Computed values

Q: What does HSE06 on r2SCAN geometries give for an O atom (bonded to 4 In; 3.06 Å from the defect) at interstitial H (charge +1; as a hydroxyl; nearest metals Ga at 2.3 Å, Zn at 2.5 Å, Zn at 2.5 Å, In at 2.6 Å and Zn at 2.7 Å) in amorphous InGaZnO4 (remark: such values missed their lab check; a learned potential made the glass)?
A: The nuclear quadrupole coupling constant C_Q of ¹⁷O is 3.72 MHz.